crystal & space group & system & method & remark & distance from N to Si (the 3 nearest Si among the neighbors of N and of its starting site) [Å] & distance from N to Si (the 4th nearest Si among the neighbors of N and of its starting site) [Å] \\
\hline
diamond cubic silicon & Fd-3m, cubic & N substitutional (N_Si), q = 0, 1 unpaired e⁻, off-site N & GGA-PBEsol & from a small supercell, whose images affect the defect strongly & 1.86 & 3.02 \\